First-principles data

At the PBE level, Ge2 Hf1 Si6 Zr3 [C2] (remark: doubtful: it includes the strain energy of another functional's geometry) shows an enthalpy of mixing ΔH_mix from the C2 end members Hf2GeSi3 and Zr2GeSi3 of -0.095 meV per atom.